ordered Hf0.2Zr0.8Zn (space group P4/mmm, tetragonal) | HSE06 | bulk modulus K 113 GPa